When a Hg_Cu center in chalcopyrite InCuTe2 (substitution level 1/10) is calculated with r2SCAN, the a-axis length is 6.280 angstrom, the c lattice constant is 12.60 angstrom, the average of the 4 shortest interatomic distances from the doping site is 2.844 angstrom and the change in average atomic volume is 2.471 %.

When an Ag_Ge center in orthorhombic ZnGeO3 (Pnma) (substitution level 1/8) is calculated with LDA (remark: doubtful: it includes the strain energy of another functional's geometry), the ΔE_sub is 6.38 eV.

We ran r²SCAN+D3(BJ) on a two-dimensional structure of rhombohedral InSb2Se (R3m) (1 layer thick) and found that its density of states within about 0.2 eV of the Fermi energy is 0.573 states/eV per atom.

We ran vdW-DF2 on monoclinic Ni12CoMn2 (C2/m) and found that its density of states within about 0.4 eV of the Fermi energy is 1.532 states/eV per atom, its degree of spin polarisation around E_F is -39.68 %, its largest on-site spin moment is 2.928 μ_B and its excess enthalpy over a mechanical mixture of R-3m CoNi4 and R-3m MnNi4 is -12.14 meV per atom.

We ran PBEsol+DMFT on tetragonal TiSc2N3 (I4/mmm) and found that its largest paramagnetic-state d-shell local moment at long times is 0.100 μ_B and its largest equal-time local magnetic moment of any d shell is 1.374 μ_B.

When the (11-20) face of rhombohedral SnSi8C (R3m) (5.6 Å thick film) is calculated with LDA, the calculated bandgap is 0.00 eV.

When a V_Sn^{0} center (next to 2 Cu and 6 Ni) in rhombohedral SnNiCuAg (R-3m) (32 atoms per supercell) is calculated with HSEsol, the density of states within about 0.4 eV of the Fermi energy is 0.291 states/eV per atom.

We ran r2SCAN on Sn substituting for Al (next to 7 Ag and 5 Al) in Ag5Al7 (P2/m) (1 in 14) and found that its ΔE_sub is 0.61 eV.

We ran HSE06 on the (10-11) face of rhombohedral AgRu2Y4 (R-3m) (8.2 Å thick film) and found that its calculated bandgap is 0.00 eV.

We ran HSE06 on a V_N^{0} center (next to 3 Ga, 1 Sc and 2 Y) in monoclinic Ga2ScYN4 (P2/m) (32 atoms per supercell) and found that its calculated largest eigenvalue gap in the neighborhood of the Fermi level is 0.888 eV, its calculated HOMO-LUMO gap is 0.549 eV, its total spin moment per cell is 1 μ_B and its largest on-site spin moment is 0.103 μ_B.

When the (1 0 0) face of tetragonal InZrSc (I4mm) (4.9 Å thick film) is calculated with r2SCAN, the work function Φ is 3.30 eV.

When Y substituting for Ti in Ti2C (Fd-3m) (1 in 32) is calculated with r2SCAN, the a-axis length is 8.671 angstrom, the average of the 3 shortest interatomic distances from the doping site is 2.367 angstrom and the change in average atomic volume is 1.812 %.

When a Cd_Ag center in tetragonal ZnAgCaSi2 (I-4m2) (substitution level 1/5) is calculated with optB86b-vdW (remark: doubtful: it includes the strain energy of another functional's geometry), the ΔE_sub is 0.49 eV.

We ran PBEsol on Ba substituting for La in SrLaRu2Ge2 (P4mm) (1 in 4) and found that its density of states within about 0.4 eV of the Fermi energy is 0.609 states/eV per atom.

When an Al_Ti^{0} center in monoclinic Al2TiCl8 (C2/c) (44 atoms per supercell) is calculated with HSE06+D3(BJ), the calculated largest eigenvalue gap in the neighborhood of the Fermi level is 2.827 eV, the calculated HOMO-LUMO gap is 1.633 eV, the total spin moment per cell is 7 μ_B and the largest on-site spin moment is 1.646 μ_B.

We ran rev-vdW-DF2 on monoclinic PtSnZrSeS5 (Cm) and found that its calculated bandgap is 0.97 eV.

We ran rMS-RPBEl on the (001) surface of Ta4Nb (I4/m) (11.5 Å film) (remark: doubtful: it includes the strain energy of another functional's geometry) and found that its specific surface energy is 2.61 J/m2.

We ran r²SCAN+rVV10 on tetragonal SnAu2Y2 (P42/mnm) and found that its density of states within about 0.4 eV of the Fermi energy is 0.420 states/eV per atom.

We ran LAK on the (10-10) face of hexagonal AlTi3 (P63/mmc) (9.9 Å thick film) (remark: doubtful: it includes the strain energy of another functional's geometry) and found that its specific surface energy is 2.22 J/m2.

When an As_Sb center in rhombohedral LaMg8Sb6 (R-3) (substitution level 1/12) is calculated with r²SCAN+SOC, the density of states within about 0.4 eV of the Fermi energy is 0.225 states/eV per atom.

We ran PBEsol on the (0 1 0) face of orthorhombic MoCrAs2 (Pmc21) (12.5 Å thick film) and found that its specific surface energy is 2.53 J/m2.

We ran HSE06 on orthorhombic RhMg2Ca (Pnma) and found that its density of states within about 0.4 eV of the Fermi energy is 0.401 states/eV per atom.

When the (0001) face of hexagonal Co3V (P63/mmc) (6.0 Å thick film) is calculated with r2SCAN (remark: doubtful), the specific surface energy is 2.22 J/m2.

We ran r2SCAN on a W_Cr center in rhombohedral CrLa2CaO6 (R-3) (substitution level 1/4) and found that its degree of spin polarisation around E_F is 100 %, its total spin moment per cell is 8 μ_B and its largest on-site spin moment is 2.298 μ_B.